DFT results

GGA-PBEsol run on TaMnGa2 (P4/mmm, No. 123), Mn_Ga⁰, 32-site supercell, all Δμ = 0 relative to the elemental phases finished: formation energy = 0.21 eV
GGA-PBEsol run on UN2 (Fm-3m), O substituting for N, 1 in 32 (remark: doubtful) finished: substitution energy E_sub = -2.97 eV
GGA-PBEsol run on Cu2ZnGeS3Te (Cm), Mn substituting for Cu, 1 in 8 (remark: doubtful: the moment doesn't fit the electron count, so bands are partly filled on this k-mesh) finished: calculated gap between the highest occupied and lowest unoccupied levels = 0.000 eV
r²SCAN run on BeGeN2 (Pna21, No. 33), (010)-oriented surface, 11.8 Å thick finished: γ_surf = 2.13 J/m2
MGGAC run on Sc3Ru2Au (P4/mmm, No. 123), (101)-oriented surface, 12.3 Å thick finished: near-Fermi-level density of states (DOS, window half-width ≈ 0.2 eV) = 0.483 states/eV per atom
HSE run on Zr8Pd5Pt3Sn2Ge2Si4 (Cm, No. 8) finished: directionally averaged hole effective mass (harmonic mean) = 0.464 mₑ, ΔE_mix vs. Pm Zr4Pt4SnGeSi2 and Pm Zr4Pd4SnGeSi2 = -0.845 meV per atom
r2SCAN+SOC run on La5Ru3Ga2 (I213, No. 199), In_Ga, substitution level 1/8 (remark: doubtful: it includes the strain energy of another functional's geometry) finished: substitution energy E_sub = 0.27 eV
LDA run on CrPdPt2 (P4/mmm) finished: ΔE_mix vs. Pm-3m CrPt3 and Pm-3m CrPd3 = -15.05 meV per atom
LDA run on BaIn2Ir4Sn4 (I-42m), Pb substituting for Sn, 1 in 12 (remark: doubtful: it includes the strain energy of another functional's geometry) finished: substitution energy E_sub = 0.80 eV
LAK run on wolframite-type InVO4 (P2/c), Pb substituting for In, 1 in 4 (remark: doubtful: it includes the strain energy of another functional's geometry) finished: substitution energy E_sub = 2.38 eV
r2SCAN+SOC run on WSb2S (C2/m, No. 12), (010)-oriented surface, 6.4 Å thick finished: work function φ = 4.26 eV
PET-OMAD-S (machine-learned potential) run on Ca2Pd6Ge3 (P-62m, No. 189) finished: C44 = 42.19 GPa, Poisson's ratio from the Hill-averaged bulk and shear moduli = 0.361, longitudinal acoustic velocity (polycrystalline average) = 4.359 km/s, isotropic aggregate V_S = 2.034 km/s, elastic-constant Debye temperature T_D = 260.6 K
GGA-PBEsol run on Cs2BaCd2Te4 (P-1, No. 2), I_Te (3-fold site), substitution level 1/12 finished: calculated maximum gap around the Fermi energy = 1.242 eV, calculated gap between the highest occupied and lowest unoccupied levels = 0.000 eV
r²SCAN run on In5GaN6 (Cm, No. 8) finished: E_form = -0.16 eV per atom
r²SCAN run on TiNbAu8 (P4/m, No. 83) finished: calculated band gap E_g = 0.00 eV
HLE17 run on Rb6Ag3Cr3SeCl17 (P1, No. 1) finished: maximum local spin moment = 3.247 μ_B